Simulation summary

We ran HSE06 hybrid DFT on orthorhombic Cu2GeSeTe2(100) in Imm2 (4.2 Å thin film) and found that its electron affinity is 3.76 eV. We ran r2SCAN meta-GGA on orthorhombic ScCu2Si(001) in Cmcm (12.6 Å thin film) and found that its electronic density of states near the Fermi level (within about 0.2 eV) is 0.284 states/eV per atom. We ran DFT (PBEsol) on Cs3RbC4O4 in Amm2 and found that its conduction-band effective mass is 0.56 m_0. When Mo-site Cr (site 2 of 3) in trigonal Mo3VSe3Te5 in P3m1 (substitution level 1/9) is calculated with r2SCAN+rVV10 (remark: doubtful), the energy of substitution is 0.75 eV. When a neutral vacant N site (next to 1 Ge) in rhombohedral Sn3GeSi2N8 in R3m (28 atoms per supercell, pure elements as reference) is calculated with optPBE-vdW, the E_f is 1.47 eV. When a 2D form of rhombohedral CoI3 in R-3 (2-layer slab) is calculated with r2SCAN meta-GGA, the electron affinity is 4.64 eV. When GaB2P2Sb in P3m1 is calculated with r2SCAN+D4, the calculated minimum direct band gap is 0.621 eV. When hexagonal URhIn(10-10) in P-62m (18.5 Å thin film) is calculated with DFT (PBEsol), the electronic density of states near the Fermi level (within about 0.2 eV) is 2.118 states/eV per atom, the degree of spin polarisation around EF is 60.18 % and the maximum site-projected spin moment is 1.969 μB.